Computed values

| Formula | System | Functional | Remark | Result |
|---|---|---|---|---|
| Si:Hf₀.₅Zr₀.₅O₂, tetragonal P42/nmc, 6.25% cation-site substitution with 1.56% O-site vacancies that are not charge-compensated | no applied stress, one SQS realization with cell contents Hf₁₅Zr₁₅Si₂O₆₃ | r²SCAN | the same calculation in r2SCAN+rVV10 missed its lab check; the tetragonal cell is distorted, and is tetragonal only on average; the cell is held, and may deform if free | tr(ε^S)/3 (static, relative) 66.7; lowest principal clamped static permittivity ε^S 19.2; intermediate principal clamped static permittivity ε^S 50.0; highest principal static relative permittivity at constant strain 130.9 |
| monoclinic (P21/c) Hf0.5Zr0.5O2 with Ge on 18.8% of the cation sites | stress-free, one quasi-random Hf13Zr13Ge6O64 cell | r²SCAN+rVV10 | the monoclinic phase is strongly distorted | tr(ε^S)/3 (static, relative) 18.7; lowest principal clamped static permittivity ε^S 15.5; intermediate principal clamped static permittivity ε^S 19.3; highest principal static relative permittivity at constant strain 21.3 |
| polar orthorhombic (Pca21) HfO2 with La on 12.5% of the cation sites and compensating vacancies on 3.12% of the O sites | stress-free, one quasi-random Hf28La4O62 cell | LDA | the polar phase is strongly distorted | tr(ε^S)/3 (static, relative) 23.9; ε11^S (static, a = long axis) 22.0; ε22^S (static) 24.5; static dielectric constant along the polar c axis at fixed strain 25.4 |
| P21/c monoclinic phase of Hf₀.₅Zr₀.₅O₂ with Sc dopants on 6.25% of cation sites and W co-dopants on 3.12% | no applied stress, one SQS realization with cell contents Zr₁₅Hf₁₄Sc₂WO₆₄ | LDA | - | tr(ε^S)/3 (static, relative) 19.0; lowest principal clamped static permittivity ε^S 15.4; intermediate principal clamped static permittivity ε^S 19.7; highest principal static relative permittivity at constant strain 21.8 |
| perovskite polymorph of CaHfO₃ | (110)-oriented film under 0% biaxial strain, space group P-1, pseudocubic axes with a ≤ b, single domain, 0 K, constant strain | r²SCAN+rVV10 with PBEsol's Born charges and ε∞ | not checked against measurements | Tr(ε_static)/3 28.5; total (electronic + ionic) out-of-plane dielectric constant 31.5; static relative permittivity along the a axis 37.8; b-axis static dielectric constant 24.0; static permittivity parallel to the c axis 23.7 |
| t-ZrO₂ (space group P42/nmc) with 6.25% Y on cation sites, 1.56% compensating V_O and 3.12% uncompensated V_O, each per O site | no applied stress, one SQS realization with cell contents Zr₃₀Y₂O₆₁ | r²SCAN | the same calculation in r2SCAN+rVV10 missed its lab check | tr(ε^S)/3 (static, relative) 43.3; lowest principal clamped static permittivity ε^S 21.9; intermediate principal clamped static permittivity ε^S 50.1; highest principal static relative permittivity at constant strain 57.9 |
| vacancy-compensated P42/nmc ZrO₂ with 6.25 cation% La and 1.56% of the O sites empty (dopants filling adjacent cation layers in sequence, layer normal along c of the polar phase) | supercell of Zr₃₀La₂O₆₃, σij = 0 for all components | HSE | the same calculation in r2SCAN+rVV10 missed its lab check | tr(ε^S)/3 (static, relative) 45.3; lowest principal clamped static permittivity ε^S 21.7; intermediate principal clamped static permittivity ε^S 53.2; highest principal static relative permittivity at constant strain 61.1 |
| tetragonal P42/nmc phase of Hf₀.₅Zr₀.₅O₂ with Y (6.25% of cation sites) and Ge (3.12% of cation sites), charge-balanced by vacancies on 1.56% of the O sublattice | no applied stress, one SQS realization with cell contents Zr₁₅Hf₁₄Y₂GeO₆₃ | LDA | the same calculation in r2SCAN+rVV10 missed its lab check | tr(ε^S)/3 (static, relative) 33.3; lowest principal clamped static permittivity ε^S 22.8; intermediate principal clamped static permittivity ε^S 35.8; highest principal static relative permittivity at constant strain 41.3 |